DFT results

PBEsol gives Ga5AlP6 (space group Pm, #6) a calculated smallest direct gap of 1.491 eV.
r2SCAN gives ordered Sn0.1Si0.4Ge0.5 (space group I-4m2, #119) (biaxially strained by +1.5% in the (001) plane) a volume of 23.1 Å³ per atom.
HSE06 predicts that ordered HgS0.5Te0.5 (space group P3m1, #156) (biaxially strained by -0.5% in the (0001) plane) has a calculated band gap of 0.00 eV.
r2SCAN gives SrCu2S2 (space group I4/mmm, #139) a formation energy of -1.08 eV per atom.
PBEsol gives Zn3SbAs (space group Cmme, #67) (pressurized to 1.5 GPa) a volume of 21.3 Å³ per atom.
PBEsol predicts that Sn2Si6CGe7 (space group P3m1) has a density of states within about 0.4 eV of the Fermi level of 0.142 states/eV per atom.
PBE predicts that ordered SnS0.4Se0.6 (space group R-3m, #166) has a volume of 26.6 Å³ per atom.
PBE predicts that NiSi (space group Pmmn, #59) has a density of states within about 0.2 eV of the Fermi level of 0.292 states/eV per atom and a mean Fermi velocity of 5.786 10⁵ m/s.
PET-OMat-S (machine-learned potential) gives ordered In0.5Ga0.5Se0.5Te0.5 (space group P3m1, #156) (remark: doubtful: it includes the strain energy of another functional's geometry) a formation energy of -0.40 eV per atom.
MACE-MPA-0 (machine-learned potential) gives HfMo2C2Si (space group P3m1, #156) (remark: without LO-TO splitting) a highest zone-center phonon of 573 cm⁻¹.
PET-MAD-S 1.6 (machine-learned potential) gives CoNiSi4 (space group R-3m, #166) (biaxially strained by -1.6% in the (0001) plane) an energy relative to the unstrained cell of 7.095 meV/atom and a mean in-plane stress, positive in tension of -5.778 GPa.
PBE0@PBE predicts that PbCdGeSe4 (space group I-4) has a calculated band gap of 2.69 eV.